r2SCAN run on KTa3O8 (potassium tantalum oxide) [P2_1/c], (001) facet finished: valence band maximum below the vacuum level = 7.12 eV